{"formula": "HgMgTe2", "sg": "R3m", "xc": "vdW-DF", "lowest optical-branch frequency at the BZ center (negative for an imaginary mode) [cm⁻¹]": 24.71}
{"formula": "cesium indium telluride (CsInTe2)", "sg": "Ama2", "xc": "PET-OMAD-S (machine-learned potential)", "remark": "without LO-TO splitting", "ω_max(Γ) [cm⁻¹]": 194}